DFT results

BaAuSeF (Cmme) was studied in r2SCAN, where its EFG V$_{zz}$ (F) equals -0.191 ×10²¹ V/m² and its fluorine electric field gradient (EFG) asymmetry parameter equals 0.41.

Within r2SCAN, the yttrium manganese nitride Y$_{3}$Mn$_{2}$N$_{6}$ (I4/mmm) is found to have an EFG V$_{zz}$ (Mn) of 6.48 ×10²¹ V/m², a manganese electric field gradient (EFG) asymmetry parameter of 0.00, an absolute value of eQV_zz/h at the manganese nucleus of 51.7 MHz and a highest-frequency Mn NQR line of 15.5 MHz.

the yttrium molybdenum oxide Y$_{5}$Mo$_{2}$O$_{12}$ (C2/m) was studied in r2SCAN+U, where its EFG V$_{zz}$ (Mo) equals 8.12 ×10²¹ V/m², its molybdenum electric field gradient (EFG) asymmetry parameter equals 0.29, its absolute value of eQV_zz/h at the molybdenum nucleus equals 4.32 MHz and its highest-frequency Mo NQR line equals 1.28 MHz.

Pb$_{3}$AtBr$_{5}$ (C2/m) was studied in r2SCAN+rVV10, where its EFG V$_{zz}$ (At) equals -67.3 ×10²¹ V/m² and its astatine electric field gradient (EFG) asymmetry parameter equals 0.62.

Within r2SCAN, Ac(OH)S (P3m1) is found to have an EFG V$_{zz}$ (Ac) of 46.4 ×10²¹ V/m², an actinium electric field gradient (EFG) asymmetry parameter of 0.00, an EFG V$_{zz}$ (O) of 12.0 ×10²¹ V/m², an oxygen electric field gradient (EFG) asymmetry parameter of 0.00, an absolute value of eQV_zz/h at the oxygen nucleus of 7.43 MHz and a highest-frequency O NQR line of 2.23 MHz.

the sodium chromium selenide NaCrSe$_{2}$ (R$\bar{3}$m) was studied in r2SCAN, where its EFG V$_{zz}$ (Na) equals -0.32 ×10²¹ V/m², its sodium electric field gradient (EFG) asymmetry parameter equals 0.00, its absolute value of eQV_zz/h at the sodium nucleus equals 0.810 MHz, its highest-frequency Na NQR line equals 0.405 MHz, its EFG V$_{zz}$ (Cr) equals 0.86 ×10²¹ V/m² and its chromium electric field gradient (EFG) asymmetry parameter equals 0.00.

the strontium indium tungsten oxide Sr$_{2}$InWO$_{6}$ (P2$_{1}$/c) was studied in r2SCAN+U, where its EFG V$_{zz}$ (Sr) equals -5.04 ×10²¹ V/m², its strontium electric field gradient (EFG) asymmetry parameter equals 0.33, its absolute value of eQV_zz/h at the strontium nucleus equals 37.1 MHz, its highest-frequency Sr NQR line equals 6.13 MHz, its EFG V$_{zz}$ (In) equals 7.09 ×10²¹ V/m² and its indium electric field gradient (EFG) asymmetry parameter equals 0.23.

the strontium nickel uranium sulfide SrNiUS$_{4}$ (P2$_{1}$/m) was studied in r2SCAN, where its EFG V$_{zz}$ (Sr) equals 2.56 ×10²¹ V/m², its strontium electric field gradient (EFG) asymmetry parameter equals 0.83, its absolute value of eQV_zz/h at the strontium nucleus equals 18.9 MHz, its highest-frequency Sr NQR line equals 2.96 MHz, its EFG V$_{zz}$ (Ni) equals -7.42 ×10²¹ V/m² and its nickel electric field gradient (EFG) asymmetry parameter equals 0.24.

Within r2SCAN+rVV10, Y$_{6}$Sn$_{2}$SbSe$_{3}$ (C2/m) is found to have an EFG V$_{zz}$ (Sb) of 2.70 ×10²¹ V/m², an antimony electric field gradient (EFG) asymmetry parameter of 0.33, an absolute value of eQV_zz/h at the antimony nucleus of 35.4 MHz and a highest-frequency Sb NQR line of 10.4 MHz.

Within r2SCAN+rVV10, the barium strontium aluminum oxide Ba$_{2}$SrAlO (P4/mmm) is found to have an EFG V$_{zz}$ (O) of -0.34 ×10²¹ V/m², an oxygen electric field gradient (EFG) asymmetry parameter of 0.00, an absolute value of eQV_zz/h at the oxygen nucleus of 0.209 MHz and a highest-frequency O NQR line of 0.063 MHz.

the iron indium gallium oxide FeInGaO$_{4}$ (Imma) was studied in r2SCAN+U, where its EFG V$_{zz}$ (Fe) equals -17.6 ×10²¹ V/m², its iron electric field gradient (EFG) asymmetry parameter equals 0.54, its EFG V$_{zz}$ (In) equals -2.55 ×10²¹ V/m², its indium electric field gradient (EFG) asymmetry parameter equals 0.83, its absolute value of eQV_zz/h at the indium nucleus equals 47.6 MHz and its highest-frequency In NQR line equals 7.47 MHz.

the calcium tantalum nitride Ca$_{2}$TaN$_{3}$ (Cmce) was studied in r2SCAN, where its EFG V$_{zz}$ (Ta) equals -27.6 ×10²¹ V/m², its tantalum electric field gradient (EFG) asymmetry parameter equals 0.74, its absolute value of eQV_zz/h at the tantalum nucleus equals 2113 MHz and its highest-frequency Ta NQR line equals 426 MHz.